Calculated properties

- Y4FeZn3 (P4/mmm, #123): PBEsol+DMFT largest persistent d-electron local moment in the paramagnet 1.780 μB, highest instantaneous on-site magnetic moment of the d electrons 2.302 μB
- Mg2MnO3 (C2/m): PBEsol+DMFT largest persistent d-electron local moment in the paramagnet 4.843 μB, highest instantaneous on-site magnetic moment of the d electrons 4.858 μB
- Ti2Ta2Zn (Fmmm), (010) surface, 4.3 Å film: PBEsol+DMFT largest persistent d-electron local moment in the paramagnet 0.355 μB, highest instantaneous on-site magnetic moment of the d electrons 1.720 μB, quasiparticle mass renormalisation 1.242
- Fe2CoPt3 (P2/m, #10), (001)-oriented surface, film 13.0 angstroms in thickness: PBEsol+DMFT largest persistent d-electron local moment in the paramagnet 2.903 μB, highest instantaneous on-site magnetic moment of the d electrons 3.038 μB
- VBr2 (P-3m1), neutral Br interstitial, 27-atom cell: PBEsol+DMFT (remark: not the ground state) largest persistent d-electron local moment in the paramagnet 2.991 μB, highest instantaneous on-site magnetic moment of the d electrons 3.087 μB
- Sr4MnSnO8 (P4/mmm, #123): PBEsol+DMFT (remark: not the ground state) largest persistent d-electron local moment in the paramagnet 2.985 μB, highest instantaneous on-site magnetic moment of the d electrons 3.188 μB
- Co3BSn (Pm-3m): PBEsol+DMFT largest persistent d-electron local moment in the paramagnet 0.218 μB, highest instantaneous on-site magnetic moment of the d electrons 1.399 μB, quasiparticle mass renormalisation 1.578
- Cr2Mn3Al (P4/mmm, #123), (110)-oriented surface, film 7.9 angstroms in thickness: PBEsol+DMFT largest persistent d-electron local moment in the paramagnet 2.703 μB, highest instantaneous on-site magnetic moment of the d electrons 3.135 μB
- Mg2MnCoNi4N2 (I4/mmm): PBEsol+DMFT (remark: not the ground state) largest persistent d-electron local moment in the paramagnet 3.106 μB, highest instantaneous on-site magnetic moment of the d electrons 3.328 μB
- WMo2Co2 (I4mm, #107): PBEsol+DMFT largest persistent d-electron local moment in the paramagnet 0.534 μB, highest instantaneous on-site magnetic moment of the d electrons 1.762 μB, quasiparticle mass renormalisation 1.638
- ScTiO (P4/nmm, #129), W_Ti, substituted fraction x = 1/8: PBEsol+DMFT largest persistent d-electron local moment in the paramagnet 0.386 μB, highest instantaneous on-site magnetic moment of the d electrons 1.642 μB
- Mn2IrSi (F-43m, #216), Ge_Si, substituted fraction x = 1/8: PBEsol+DMFT largest persistent d-electron local moment in the paramagnet 2.995 μB, highest instantaneous on-site magnetic moment of the d electrons 3.262 μB
- CoAlGe (P4/nmm, #129), Sn_Ge, substituted fraction x = 1/8: PBEsol+DMFT largest persistent d-electron local moment in the paramagnet 0.273 μB, highest instantaneous on-site magnetic moment of the d electrons 1.354 μB
- YRh4NiGa2 (P4/mmm), neutral Y-on-Ga antisite (8-fold site), 32-atom cell: PBEsol+DMFT largest persistent d-electron local moment in the paramagnet 0.618 μB, highest instantaneous on-site magnetic moment of the d electrons 1.186 μB
- L12 TiPt3 (Pm-3m), Ru substituting for Ti, 1 in 8: PBEsol+DMFT largest persistent d-electron local moment in the paramagnet 1.896 μB, highest instantaneous on-site magnetic moment of the d electrons 2.239 μB
- tavorite FeSO4F (C2/c, #15): PBEsol+DMFT (remark: not the ground state) largest persistent d-electron local moment in the paramagnet 4.749 μB, highest instantaneous on-site magnetic moment of the d electrons 4.772 μB